First-principles data

1. Li3SbO4 (lithium orthoantimonate) (I4/mmm, tetragonal): TASK hole conductivity effective mass (directional harmonic mean) 1.320 m0